{"formula": "Mo(110) (clean surface)", "case": "surface Mo atom (bonded to 10 Mo, and to 2 F of the adsorbate; 0.1 Å above the adsorbate-free surface's top heavy atom) beside reacted F2 (split into 2 × F (on Mo)), coverage = 0.89/nm2", "xc": "r2SCAN on r2SCAN+rVV10 geometries", "remark": "other products may be lower", "net Bader charge of the molybdenum atom in the ground state [e]": 0.36, "final-state Bader charge of Mo, including the core-hole charge [e]": -0.04}